Relaxed structures from a DFT study of N on O's site next to a vacancy of O in Y2O3 (Ia-3)

They can include metastable forms, forms that only their symmetry keeps from distorting, and reference structures, such as a clean host or a free molecule. Many lattices were held, and may come from another functional. Learned potentials proposed many of the starting structures, and made any amorphous part.

A supercell with the defect (1 N, 46 O and 32 Y atoms, charge -1), relaxed in r2SCAN:
79
Lattice="0 10.6089 0 0 0 -10.6089 -10.6089 0 0" pbc="T T T"
Y -7.967 2.992 -10.606
Y -5.311 10.604 -10.605
O -6.795 1.386 -9.552
O -3.814 3.93 -9.562
O -9.124 6.676 -9.541
O -1.483 9.221 -9.54
O -1.086 1.526 -9.228
O -9.566 3.817 -9.234
O -4.265 6.807 -9.237
O -6.369 9.143 -9.214
O -3.934 1.043 -9.109
O -6.679 4.266 -9.11
O -1.393 6.323 -9.137
Y -5.305 2.651 -8.301
Y -0.036 7.917 -8.256
Y -2.296 0 -7.963
Y -8.305 5.302 -7.953
Y -3 5.304 -7.957
Y -7.601 0.011 -7.931
Y -10.601 2.638 -7.625
Y -5.309 7.97 -7.616
O -9.198 1.072 -6.777
O -1.378 4.253 -6.808
O -6.681 6.351 -6.805
O -3.927 9.57 -6.799
O -6.333 1.506 -6.668
O -4.259 3.812 -6.683
O -9.581 6.775 -6.674
O -1.065 9.09 -6.675
O -3.818 6.682 -6.355
O -1.484 1.371 -6.349
O -9.111 3.926 -6.342
O -6.776 9.241 -6.336
Y -5.301 0.003 -5.294
Y -7.959 2.303 -5.282
Y -2.647 2.991 -5.31
Y -5.308 5.307 -5.307
Y -0.005 5.301 -5.297
Y -7.969 7.619 -5.318
Y -2.65 8.295 -5.296
Y -10.589 10.589 -5.318
O -3.8 1.378 -4.258
O -6.801 3.936 -4.257
O -1.52 6.66 -4.276
O -9.109 9.229 -4.294
O -9.576 1.487 -3.926
O -1.051 3.8 -3.933
O -6.344 6.807 -3.937
O -4.258 9.116 -3.923
O -6.671 1.049 -3.807
O -3.936 4.255 -3.818
O -9.226 6.337 -3.823
O -1.383 9.57 -3.822
Y -5.31 2.646 -2.995
Y -10.586 7.978 -2.959
Y -2.99 0 -2.655
Y -7.615 5.313 -2.659
Y -2.312 5.3 -2.658
Y -8.325 10.567 -2.607
Y -10.607 2.653 -2.312
Y -5.297 7.957 -2.312
O -1.397 1.071 -1.508
O -9.231 4.276 -1.501
O -3.933 6.342 -1.497
O -6.631 9.565 -1.504
O -4.27 1.494 -1.376
O -6.35 3.803 -1.374
O -1.082 6.76 -1.394
N -9.566 9.098 -1.323
O -9.128 1.422 -1.053
O -6.78 6.662 -1.057
O -1.496 3.925 -1.047
O -3.791 9.233 -1.039
Y -0.017 10.596 -0.063
Y -2.656 2.315 0
Y -10.607 5.318 -0.014
Y -5.304 5.301 -0.003
Y -2.639 7.61 -0.008
Y -7.963 8.262 -0.036

A supercell with the defect (1 N, 46 O and 32 Y atoms, charge -1), relaxed in HSE06:
79
Lattice="0 10.6089 0 0 0 -10.6089 -10.6089 0 0" pbc="T T T"
Y -7.968 2.993 -10.606
Y -5.309 10.603 -10.606
O -6.787 1.388 -9.552
O -3.819 3.93 -9.562
O -9.128 6.675 -9.542
O -1.482 9.221 -9.54
O -1.086 1.525 -9.228
O -9.563 3.816 -9.233
O -4.264 6.803 -9.236
O -6.366 9.147 -9.215
O -3.931 1.044 -9.111
O -6.681 4.263 -9.113
O -1.395 6.327 -9.135
Y -5.305 2.651 -8.304
Y -0.037 7.916 -8.257
Y -2.291 0 -7.964
Y -8.308 5.302 -7.953
Y -3.004 5.303 -7.957
Y -7.593 0.013 -7.928
Y -10.6 2.636 -7.622
Y -5.309 7.97 -7.613
O -9.195 1.074 -6.772
O -1.38 4.252 -6.805
O -6.684 6.352 -6.802
O -3.924 9.568 -6.797
O -6.336 1.505 -6.669
O -4.258 3.813 -6.682
O -9.58 6.77 -6.675
O -1.066 9.089 -6.674
O -3.822 6.681 -6.357
O -1.479 1.371 -6.35
O -9.116 3.926 -6.344
O -6.768 9.24 -6.336
Y -5.3 0.004 -5.294
Y -7.96 2.301 -5.281
Y -2.647 2.993 -5.31
Y -5.309 5.307 -5.306
Y -0.006 5.301 -5.296
Y -7.97 7.618 -5.318
Y -2.65 8.297 -5.296
Y -10.588 10.588 -5.318
O -3.802 1.379 -4.257
O -6.799 3.936 -4.254
O -1.52 6.659 -4.272
O -9.112 9.228 -4.291
O -9.574 1.485 -3.927
O -1.053 3.803 -3.932
O -6.347 6.806 -3.936
O -4.256 9.117 -3.924
O -6.671 1.052 -3.811
O -3.935 4.254 -3.82
O -9.226 6.34 -3.826
O -1.384 9.568 -3.825
Y -5.31 2.646 -2.996
Y -10.585 7.979 -2.958
Y -2.992 0 -2.656
Y -7.614 5.314 -2.658
Y -2.31 5.301 -2.657
Y -8.328 10.566 -2.606
Y -10.607 2.652 -2.31
Y -5.297 7.958 -2.31
O -1.397 1.071 -1.507
O -9.231 4.274 -1.499
O -3.932 6.344 -1.494
O -6.632 9.564 -1.502
O -4.266 1.492 -1.377
O -6.352 3.806 -1.374
O -1.082 6.756 -1.391
N -9.562 9.101 -1.327
O -9.133 1.423 -1.056
O -6.777 6.663 -1.058
O -1.493 3.924 -1.048
O -3.791 9.232 -1.043
Y -0.016 10.594 -0.069
Y -2.655 2.312 0
Y -5.305 5.302 -0.003
Y 0.001 5.316 -0.013
Y -2.639 7.607 -0.007
Y -7.964 8.265 -0.039

A supercell with the defect (1 N, 46 O and 32 Y atoms, charge -1), relaxed in PBEsol:
79
Lattice="0 10.6089 0 0 0 -10.6089 -10.6089 0 0" pbc="T T T"
Y -7.968 2.995 -10.606
Y -5.311 10.602 -10.604
O -3.823 3.928 -9.561
O -6.782 1.389 -9.549
O -9.136 6.681 -9.538
O -1.473 9.218 -9.536
O -1.091 1.523 -9.229
O -9.562 3.823 -9.234
O -4.264 6.799 -9.235
O -6.379 9.149 -9.211
O -3.93 1.045 -9.117
O -6.682 4.263 -9.118
O -1.399 6.321 -9.144
Y -5.303 2.652 -8.309
Y -0.051 7.903 -8.25
Y -2.287 0 -7.965
Y -8.31 5.303 -7.954
Y -3.008 5.303 -7.956
Y -7.585 0.02 -7.922
Y -10.599 2.636 -7.622
Y -5.309 7.971 -7.61
O -9.191 1.078 -6.77
O -1.38 4.25 -6.802
O -6.684 6.354 -6.799
O -3.923 9.568 -6.793
O -6.335 1.501 -6.67
O -4.256 3.817 -6.685
O -9.576 6.769 -6.675
O -1.068 9.096 -6.676
O -1.473 1.372 -6.352
O -3.826 6.685 -6.358
O -9.119 3.925 -6.346
O -6.765 9.241 -6.335
Y -5.298 0.005 -5.293
Y -7.959 2.3 -5.28
Y -2.645 2.997 -5.311
Y -5.307 5.308 -5.307
Y -0.005 5.301 -5.298
Y -7.97 7.615 -5.318
Y -2.65 8.3 -5.296
Y -10.586 10.588 -5.32
O -3.804 1.381 -4.256
O -6.792 3.935 -4.254
O -1.513 6.663 -4.272
O -9.115 9.225 -4.287
O -9.572 1.481 -3.925
O -1.052 3.809 -3.932
O -6.345 6.801 -3.935
O -4.254 9.122 -3.921
O -6.67 1.054 -3.815
O -3.931 4.253 -3.825
O -9.223 6.34 -3.829
O -1.384 9.568 -3.828
Y -5.307 2.647 -3.001
Y -10.584 7.979 -2.965
Y -2.996 0 -2.656
Y -7.609 5.312 -2.66
Y -2.305 5.301 -2.658
Y -8.329 10.567 -2.605
Y -10.607 2.654 -2.309
Y -5.295 7.957 -2.308
O -1.399 1.074 -1.503
O -9.228 4.272 -1.496
O -3.929 6.345 -1.49
O -6.634 9.559 -1.498
O -4.267 1.486 -1.379
O -6.352 3.809 -1.376
O -1.083 6.759 -1.393
N -9.561 9.104 -1.324
O -9.138 1.421 -1.057
O -1.487 3.923 -1.05
O -6.774 6.664 -1.061
O -3.797 9.23 -1.044
Y -0.024 10.598 -0.073
Y -2.657 2.311 -0.001
Y -10.607 5.318 -0.016
Y -5.305 5.3 -0.004
Y -2.641 7.603 -0.008
Y -7.961 8.26 -0.041

A supercell with the defect (1 N, 46 O and 32 Y atoms, charge -1), relaxed in RPBE:
79
Lattice="0 10.6089 0 0 0 -10.6089 -10.6089 0 0" pbc="T T T"
Y -7.967 2.993 -10.605
Y -5.312 10.602 -10.605
O -6.805 1.378 -9.557
O -3.81 3.932 -9.566
O -9.117 6.676 -9.544
O -1.48 9.227 -9.543
O -1.08 1.534 -9.228
O -9.57 3.811 -9.236
O -4.269 6.814 -9.24
O -6.371 9.134 -9.218
O -3.936 1.036 -9.103
O -6.678 4.267 -9.103
O -1.388 6.324 -9.125
Y -5.308 2.647 -8.3
Y -0.025 7.928 -8.261
Y -2.293 0.001 -7.963
Y -8.304 5.302 -7.951
Y -3 5.304 -7.957
Y -7.619 0 -7.942
Y -10.604 2.639 -7.624
Y -5.311 7.97 -7.617
O -9.208 1.063 -6.792
O -1.377 4.259 -6.812
O -6.679 6.345 -6.81
O -3.929 9.573 -6.808
O -6.337 1.509 -6.67
O -4.265 3.802 -6.679
O -9.582 6.785 -6.671
O -1.057 9.087 -6.673
O -3.813 6.679 -6.351
O -1.491 1.369 -6.342
O -9.107 3.929 -6.337
O -6.788 9.243 -6.336
Y -5.305 0.003 -5.298
Y -7.96 2.301 -5.285
Y -2.648 2.991 -5.309
Y -5.308 5.306 -5.306
Y -0.007 5.304 -5.295
Y -7.97 7.62 -5.316
Y -2.65 8.295 -5.297
Y -10.59 10.589 -5.317
O -3.796 1.374 -4.264
O -6.808 3.937 -4.263
O -1.528 6.658 -4.278
O -9.103 9.232 -4.294
O -9.581 1.494 -3.931
O -1.046 3.796 -3.934
O -6.339 6.814 -3.939
O -4.262 9.108 -3.928
O -6.671 1.043 -3.804
O -3.938 4.259 -3.809
O -9.23 6.335 -3.814
O -1.381 9.574 -3.815
Y -5.311 2.644 -2.995
Y -10.583 7.983 -2.953
Y -2.99 0 -2.654
Y -7.615 5.313 -2.658
Y -2.312 5.301 -2.656
Y -8.325 10.566 -2.604
Y -10.607 2.652 -2.311
Y -5.296 7.956 -2.312
O -1.392 1.065 -1.511
O -9.234 4.281 -1.506
O -3.933 6.338 -1.5
O -6.629 9.571 -1.512
O -4.275 1.499 -1.373
O -6.346 3.796 -1.371
O -1.077 6.771 -1.388
N -9.566 9.096 -1.319
O -6.787 6.66 -1.052
O -9.12 1.418 -1.048
O -1.5 3.928 -1.04
O -3.784 9.236 -1.034
Y -0.003 10.594 -0.055
Y -2.655 2.313 0
Y -10.607 5.319 -0.012
Y -5.304 5.301 -0.002
Y -2.638 7.612 -0.004
Y -7.967 8.265 -0.035
